Computed values

ScMg5 (Cmmm) by r2SCAN → electrons per atom (filled shells, Sc 3d) 2.3, band centre from the Fermi level (filled shells, Sc 3d) -0.94 eV
Cs2K4Cu2O5 (C2) by r2SCAN+U → electrons per atom (filled shells, O 2p) 5.3, band centre from the valence band top (filled shells, O 2p) -1.62 eV